{"formula": "RuCaSrBaO6", "sg": "F-43m", "xc": "r2SCAN meta-GGA", "remark": "not the ground state", "polycrystalline P-wave velocity [km s⁻¹]": 5.655, "polycrystalline transverse sound velocity [km s⁻¹]": 2.590, "θD^el [K]": 359.3}
{"formula": "SnAl4SiTe2", "sg": "I-4", "xc": "DFT (PBEsol)", "polycrystalline P-wave velocity [km s⁻¹]": 4.752, "polycrystalline transverse sound velocity [km s⁻¹]": 2.620, "θD^el [K]": 286.1}
{"formula": "Tl3K2RbI6", "sg": "C2/m", "xc": "DFT (PBEsol)", "remark": "doubtful: it relaxed to a cell whose proportions differ from the given one's by over 8%", "polycrystalline P-wave velocity [km s⁻¹]": 2.148, "polycrystalline transverse sound velocity [km s⁻¹]": 1.120, "θD^el [K]": 106.4}
{"formula": "YScPt2", "sg": "Fm-3m", "xc": "PET-OMat-S (machine-learned potential)", "polycrystalline P-wave velocity [km s⁻¹]": 3.593, "polycrystalline transverse sound velocity [km s⁻¹]": 1.236, "θD^el [K]": 154.8}